Calculated properties

| formula | system | method | remark | d_min(Ta-Rh) at the Ta solute [Å] | Bader partial charge of the Ta impurity atom [e] | local magnetic moment of the Ta solute from Hirshfeld analysis [μB] | Voronoi polyhedral volume of the Ta solute atom [Å³] |
|---|---|---|---|---|---|---|---|
| Ta at the coincidence interface of Rh(111) with Si-terminated 3C-SiC(111) | most stable site, one solute atom per 0.75 nm², matched at 4:3 surface cells, rotated by 30°, SiC strained by 0.7% and 0.7% | r2SCAN meta-GGA | an idealized interface, with no sites tried inside the SiC | 2.64 | 1.62 | 0.00 | 13.8 |